DFT results

r²SCAN run on amorphous In-Ga-O with In:Ga = 1:5, Ga atom (bonded to 5 O; 3.46 Å from the defect) at an O vacancy (charge 0; the missing O was bonded to 3 Ga; nearest metals Ga at 1.7 Å, Ga at 2.2 Å, Ga at 2.2 Å, Ga at 3.4 Å and Ga at 3.5 Å) (remark: not checked against measurements; a learned potential made the glass; includes a lasting rearrangement of the glass; with the core hole its sign may differ) finished: Ga 1s BE shift (initial state only) vs. mean Ga BE of the defect-free film = 0.04 eV, ΔEB(Ga 1s, initial state) with respect to the same site in the defect-free cell = 0.12 eV
r²SCAN run on Ga2O3 in the amorphous phase, Ga atom (with a share of the trapped electrons; neighbours O at 1.87, 1.96 and 2.02 Å; nearest metal Ga at 2.53 Å; 5.79 Å from the defect) at interstitial H (charge -1; as a hydroxyl; nearest metals Ga at 2.5 Å, Ga at 2.5 Å, Ga at 2.7 Å, Ga at 2.9 Å and Ga at 3.1 Å) (remark: not checked against measurements; a learned potential made the glass; metals trap two of the electrons; without the cell's charged background, about 0.2 eV higher per unit of positive charge; with the core hole its sign may differ) finished: Ga 1s BE shift (initial state only) vs. mean Ga BE of the defect-free film = -0.12 eV, ΔEB(Ga 1s, initial state) with respect to the same site in the defect-free cell = -0.27 eV
r²SCAN run on amorphous Ga-Zn-O with Ga:Zn = 1:1, Ga atom (bonded to 4 O; 3.34 Å from the defect) at an O vacancy (charge +2; the missing O was bonded to 2 Ga and 1 Zn; nearest metals Ga at 2.7 Å, Ga at 3.2 Å, Ga at 3.3 Å, Zn at 3.4 Å and Ga at 3.5 Å) (remark: not checked against measurements; a learned potential made the glass; includes a lasting rearrangement of the glass; without the cell's charged background, about 0.2 eV higher per unit of positive charge; with the core hole its sign may differ) finished: Ga 1s BE shift (initial state only) vs. mean Ga BE of the defect-free film = 0.42 eV, ΔEB(Ga 1s, initial state) with respect to the same site in the defect-free cell = 0.05 eV
r²SCAN run on amorphous In-Ga-Zn-O (In:Ga:Zn = 1:4:1), Ga atom (bonded to 5 O; 3.93 Å from the defect) at an O vacancy holding one H (charge -1; as H on metal; the missing O was bonded to 1 In, 2 Ga and 1 Zn; nearest metals Zn at 2.1 Å, In at 2.2 Å, Ga at 2.2 Å, Ga at 2.8 Å and Zn at 3.1 Å) (remark: not checked against measurements; a learned potential made the glass; it may ionize in a larger cell; metals trap two of the electrons, and in HSE06 such forms are almost never as stable as charge +1; without the cell's charged background, about 0.2 eV higher per unit of positive charge; with the core hole its sign may differ) finished: Ga 1s BE shift (initial state only) vs. mean Ga BE of the defect-free film = -0.04 eV, ΔEB(Ga 1s, initial state) with respect to the same site in the defect-free cell = -0.08 eV
r²SCAN run on amorphous Ga-Zn-O with Ga:Zn = 2:1, Ga atom (bonded to 4 O; 3.02 Å from the defect) at an O vacancy (charge +2; the missing O was bonded to 3 Ga; nearest metals Ga at 2.1 Å, Ga at 2.1 Å, Ga at 2.6 Å, Ga at 2.8 Å and Zn at 2.9 Å) (remark: not checked against measurements; a learned potential made the glass; without the cell's charged background, about 0.2 eV higher per unit of positive charge; with the core hole its sign may differ) finished: Ga 1s BE shift (initial state only) vs. mean Ga BE of the defect-free film = -0.41 eV, ΔEB(Ga 1s, initial state) with respect to the same site in the defect-free cell = 0.01 eV